We ran rev-vdW-DF2 on SnGe7S2Se6 (space group Pm, no. 6) (-1.6% biaxial strain in the (001) plane) and found that its maximum first-shell bond length around tin is 2.772 angstrom and its lattice strain perpendicular to the (001) planes is 0.611 %.